La2CuNiO6 in C2/m, monoclinic
functional: DFT-r2SCAN
mean atomic volume: 11.3 Å³/atom

InSiS3 in R-3, rhombohedral
functional: r2SCAN+rVV10
magnetic moment: 0.00 μ_B/atom

Cs2Ni3In5 in P6/mmm
functional: r2SCAN+rVV10
enthalpy of formation: -0.21 eV atom⁻¹

NiAg6Al2(107) in I4/mmm, tetragonal, spin-unpolarized
functional: DFT-r2SCAN
work function φ: 4.43 eV

RbK2Tl2In2I7 in I4/mmm, tetragonal, hydrogen interstitial
functional: r2SCAN, against HSE06's band edges
donor ionization energy ΔE_D from the conduction band edge: 1.38 eV
trap depth of the deepest defect level, relative to the nearest band edge: 1.14 eV
defect acceptor level above the valence band edge: 1.14 eV

Sr4Mg20Ge15 in P4/m, tetragonal
functional: DFT-r2SCAN
magnetic moment: 0.00 μ_B/atom

HfWC2 in R-3m
functional: DFT-r2SCAN
enthalpy of formation: -0.50 eV atom⁻¹

LiHf2N3 in P63/mmc, hexagonal
functional: DFT-r2SCAN
density ρ: 8.77 g/cm3
cohesive energy E_c: 6.41 eV atom⁻¹

Sr2Y2O5 in Cmcm, orthorhombic
functional: DFT-r2SCAN
mean atomic volume: 15.5 Å³/atom

orthorhombic beryllium silicon nitride in Pna21, orthorhombic, gap: G0W0
functional: the Bethe-Salpeter equation (on r2SCAN's bands)
S_1 exciton binding energy (BSE): 0.341 eV
energy difference ΔE between the first non-dark singlet state and the lowest singlet state: 4 meV
E(S_1) − E(T_1): 27.6 meV

PtCuZn2(114) in I4/mmm, tetragonal
functional: RPA, on RPBE's structures
adsorption energy ΔE_ads of H at the random-phase approximation (RPA) level: -0.35 eV

Bi4Ti3O12 in Pc
functional: DFT-r2SCAN
incompressibility: 84 GPa